First-principles data

1. hexagonal Pd3In (P6_3/mmc, No. 194), (0001) face, 6.8 Å thick layer: DFT-HSE06 vacuum work function 4.79 eV
2. trigonal Ga7AlSe6S2 (P3m1, No. 156), S-site Bi (next to 3 Ga), 1 of 6 replaced: PBEsol+D3 (remark: doubtful: it includes the strain energy of another functional's geometry) energy of substitution 2.35 eV